Simulation summary

At the r²SCAN-D4//ωB97X-D3(BJ) level, the gas-phase dissociative ionization e⁻ + SnMe(OH)2 → SnMe(OH)⁺ + OH + 2 e⁻ (remark: not checked against measurements) shows a thermodynamic threshold (T = 0 K) of 10.59 eV.
At the PBE0-D3(BJ)//ωB97X-D3(BJ) level, e + Rh(NH2)3 → NH2 + Rh(NH2)2+ + 2e (dissociative ionization, gas phase) (remark: not checked against measurements; a ground state's spin is unsure) shows a thermodynamic threshold (T = 0 K) of 10.48 eV.
According to ωB97M-V//ωB97X-D3(BJ), the gas-phase dissociative electron attachment e⁻ + TaO(OMe)3 → Ta(OMe)3 + O⁻ (remark: not checked against measurements) has a thermodynamic threshold (T = 0 K) of 6.29 eV.
At the r²SCAN-D4//ωB97X-D3(BJ) level, the gas-phase ion-pair formation e⁻ + Sb(OEt)2 → Sb(OEt)⁻ + OEt⁺ (rearranged) + e⁻ (remark: not checked against measurements) shows a thermodynamic threshold (T = 0 K) of 8.00 eV.